crystal, space group, case, functional, remark, result
gas-phase reaction ScCp2(OiPr) → ScCp2 + OiPr, -, -, CCSD(T)//PBE0-D3(BJ), not checked against measurements, reaction enthalpy for bond cleavage at 298 K 468.0 kJ/mol
m-ZrO2, -, "substitutional mercury impurity at the zirconium site, spin-polarized, total moment 0 μB at charge state 0 and 1 μB at charge state -1, not the lowest-energy structure but a metastable one at charge state 0", HISS, a lower electronic state was found; one charge is never the lowest (negative U); the host also self-traps holes; such values missed their lab check, optical ionization energy (vertical) for hole detrapping from charge 0 2.72 eV
"InGaZnO4 (amorphous, quench rate = 3 K/ps)", -, "O atom (bonded to 1 Ga and 3 Zn; 2.69 Å from the defect) at an O vacancy holding two H (charge 0; as two H on metals; the missing O was bonded to 2 In and 1 Zn; nearest metals In at 2.0 Å, In at 2.1 Å, Zn at 2.2 Å, Ga at 2.9 Å and Zn at 3.3 Å)", r2SCAN, such values missed their lab check; a learned potential made the glass, ¹⁷O C_Q 2.65 MHz; asymmetry ηQ of the quadrupole coupling tensor 0.63
cubic Mo, No. 229, "unsupported (100) film with a thickness of 1.1 nm, made, 7-atomic-layer slab, ordered F adsorption on the top side at a coverage of 10.1 × 10¹⁴ atoms/cm²", PBEsol on rescaled r²SCAN geometries, this method missed its lab check on elements' work functions, average work function of the top and bottom surfaces 4.73 eV
Ca3Pd2, R-3, r2SCAN structure, LAK + Boltzmann transport with a constant mean free path, the same calculation in r2SCAN missed its lab check; a component's sign depends on the scattering that is assumed, "initial slope dρ_H/dB of the ordinary Hall resistivity for B ∥ a at 295 K (negative if electron-like) 1.06 ×10⁻¹⁰ m³/C; ordinary weak-field Hall coefficient at 295 K with the field along the c axis (negative for electron-like carriers) -3.08 ×10⁻¹⁰ m³/C; 295 K ordinary Hall coeff. (low field, avg. over directions, − for electrons, + for holes) -0.318 ×10⁻¹⁰ m³/C"
lattice diffusion of Ag in fcc Cu, -, -, PBEsol, the same calculation in r2SCAN missed its lab check, Em(Ag_Cu–V_Cu) 0.81 eV
slab of Si(111) whose top-layer atoms are each capped with one H, -, "etch step (*Si)SiH2Cl + HCl(g) → *SiH + SiH2Cl2(g) (HCl breaking the last Si-Si back bond), computational cell spanning 1.15 nm² in the surface plane", RPBE//r²SCAN+rVV10, not checked against measurements, E_ads = E(surface + reactant) − E(surface) − E(reactant) 0.02 eV; reaction energy from separated reactants to separated products -0.87 eV; energy of the adsorbed products relative to the separated reactants -0.71 eV; desorption energy E_des of the volatile product -0.17 eV
tetragonal (P42/nmc) ZrO2 with Sn on 6.25% of the cation sites and uncompensated vacancies on 1.56% of the O sites, -, "stress-free, one quasi-random Zr30Sn2O63 cell", r2SCAN, not checked against measurements, short lattice constant of the pseudocubic cell 5.096 angstrom; intermediate pseudocubic lattice parameter 5.096 angstrom; longest pseudocubic lattice parameter 5.246 angstrom
Si substituting for Sc at the Σ3 (112)[1-10] symmetric tilt grain boundary in L12 Al3Sc, -, one solute atom per 1.64 nm², RPBE, not checked against measurements; the cut leaves faces that lie above the crystal's plain ones, "effect of solute on work of separation, per solute atom, Rice-Wang (positive = cohesion-enhancing, negative = embrittling), ground-state solute site on either fracture surface -0.86 eV"
an isolated pair of neutral N and Cd atoms, -, "lowest electronic state found, relative to the separate atoms", scalar-relativistic LDA, not checked against measurements, interatomic potential at 1.6 Å 1.675 eV; interatomic potential at 1.8 Å 0.117 eV; interatomic potential at 2 Å -0.457 eV; interatomic potential at 2.2 Å -0.632 eV
Be + Na system (two neutral atoms in free space), -, "lowest state found, head-on (180° c.m. scattering), c.m. energies", scalar-relativistic ωB97M-V, not checked against measurements, distance of closest approach at 1 eV 2.030 angstrom; distance of closest approach at 3 eV 1.668 angstrom; distance of closest approach at 10 eV 1.156 angstrom; distance of closest approach at 30 eV 0.831 angstrom; distance of closest approach at 100 eV 0.584 angstrom; distance of closest approach at 300 eV 0.3885 angstrom
gaseous CH3CH(CH3)CHC(CH3)CH3, -, 10 Pa in 100 Pa of N2, unimolecular rate theory on CCSD(T)//PBE0-D3(BJ), the same calculation in ωB97M-V missed its lab check on main-group rates; faster routes may be missing, "upper bound on the total one-step unimolecular decomposition rate constant, as log10(k/s⁻¹), at 100 °C -23.2; upper bound on the total one-step unimolecular decomposition rate constant, as log10(k/s⁻¹), at 200 °C -14.2; upper bound on the total one-step unimolecular decomposition rate constant, as log10(k/s⁻¹), at 300 °C -8.3; upper bound on the total one-step unimolecular decomposition rate constant, as log10(k/s⁻¹), at 400 °C -4.2; lower bound on decomposition temperature T_dec, defined by a total one-step unimolecular rate of 0.01 s⁻¹ 470 °C"
gas-phase transition state leading from NH3 + SiF(OSiH3)3 to HF + Si(NH2)(OSiH3)3, -, singlet path; second reactant: a molecular model of a fluoride; surface modeled: silica, ωB97X-D3(BJ), -, Si···N separation in the nascent bond 1.85 angstrom; Mayer bond index for the forming Si-N bond 0.89
pristine W(110), -, "HfCl4 adsorbed on a full inhibitor layer of iodoethane (bound by EtI → C2H4* + I* + ½ H2; 2.7 per nm²), less one molecule per cell,, cell footprint 1.48 nm²", transition-state theory on r²SCAN+rVV10, "not checked against measurements; the inhibitors move aside, over an unknown barrier; the reference layer relaxed to a lower form; with estimated vibrations", "activation energy for molecular desorption from the Arrhenius equation at 250 °C 1.90 eV; log10 of the pre-exponential for desorption of the adsorbed molecule without reaction, in s⁻¹, at 250 °C 17.8; log10 of the molecular desorption rate constant in s⁻¹ at 150 °C -4.8; log10 of the molecular desorption rate constant in s⁻¹ at 250 °C -0.5; log10 of the molecular desorption rate constant in s⁻¹ at 350 °C 2.4"
gas-phase dissociation GeCl2(py) → GeCl(py) + Cl, -, py: pyridine, r²SCAN-D4//ωB97X-D3(BJ), not checked against measurements, D_0 3.91 eV
formation of [VF5(H2O)]²⁻ from [VF4(H2O)2]⁻ and F⁻ with loss of H2O in aqueous solution, -, -, r²SCAN-D4/SMD//B3LYP-D4 with 12 explicit outer waters, the same calculation in ωB97M-V/SMD missed its lab check; the method's mean absolute error on like measurements is 1.9 log units, lg K for complex formation at 25 °C 1.6
pristine Ru(0001), -, "reaction Hf(NMe2)4 → C8H23HfN4* + H* (by C-H scission; Hf(NMe2)4 = tetrakis(dimethylamido)hafnium) at a full inhibitor layer of ethanol (bound by EtOH → C2H5O* + ½ H2; 5.7 per nm²), less one molecule per cell,, cell footprint 1.57 nm²", rev-vdW-DF2//r²SCAN+rVV10, "not checked against measurements; the inhibitors move aside, over an unknown barrier", "final-state energy with products adsorbed, relative to reactants at infinite separation -0.18 eV"
glassy Ni50Ta50, -, ISPIN = 1, r2SCAN, "not checked against measurements; a learned potential made the glass; rough, from one cell", bulk modulus 230 GPa
reaction BBr3(CO)(g) + e⁻ → BBr2(CO)⁺(g) + Br(g) + 2e⁻, -, -, CCSD(T)//ωB97X-D3(BJ), not checked against measurements, 0 K thermochemical threshold energy 10.54 eV
dissociative electron capture by gaseous RhH(CO)2 to form the RhH(CO)⁻ anion and neutral CO, -, -, B2GP-PLYP-D3(BJ)//ωB97X-D3(BJ), not checked against measurements, 0 K thermochemical threshold energy 0.37 eV
(0001) surface of β-Si3N4 bearing 6.0 NH2 and 6.0 NH per square nanometer, -, "band of the umbrella of CH3 bonded to Si (2 modes per cell) at the reacting site after the step N-H* + SiMe3(NMe2) → N-SiMe2(NMe2)* + CH4, cell covering 1.5 square nanometres", rev-vdW-DF2, such values missed their lab check in r2SCAN+rVV10; the product may have lower forms, harmonic band position averaged over modes with intensities as weights 1233 1/cm
gas-phase reaction GeMe3(CF3) → GeMe3 + CF3, -, -, a collision-limit estimate on r²SCAN-D4//PBE0-D3(BJ), not checked against measurements, upper limit of log10 k∞ (k∞ in s⁻¹) at 200 °C -15.7; upper limit of log10 k∞ (k∞ in s⁻¹) at 300 °C -9.6; upper limit of log10 k∞ (k∞ in s⁻¹) at 400 °C -5.3
wurtzite ZnO, -, "substitutional copper impurity at the zinc site next to the zinc vacancy, charge +1, spin 2, about C1 symmetry, nucleus: Cu with 4 O at 1.82 to 1.94 Å, part of the defect and with the most spin", HSE06, "not checked against measurements; the ground state is unsure; sensitive to the k-mesh; rough, as it's sensitive to the k-mesh", ⁶³Cu quadrupole coupling constant CQ 63.7 MHz; asymmetry of the EFG tensor 0.72
amorphous Al2O3 surface with an OH density of 7.2 nm⁻², -, "inhibitor layer of pivalic acid (bound by tBuCOOH + OH* → C5H9O2* + H2O), cell footprint 1.11 nm²", HSE06-D3(BJ)//r²SCAN+rVV10, r2SCAN+rVV10 missed its lab check on layers' densities and losses; one patch of a glass that a learned potential made; the slab has a lower form, "full-layer coverage, until sites run out or further molecules gain over 1.0 eV less than the first 3.6 molecules per nm²"